We ran r2SCAN+rVV10 on a surface O atom (bonded to Zr, and to C of the adsorbate; 0.5 Å above the adsorbate-free surface's top heavy atom) beside reacted CF2 (split into CF (on O and Zr) and F (on Zr)) on bare monoclinic-phase ZrO2 (-111) substrate (θ = 0.75 nm⁻²) (remark: other products may be lower) and found that its d(O–Zr) is 2.29 Å and its r(O_surf–C_ads) is 1.23 Å.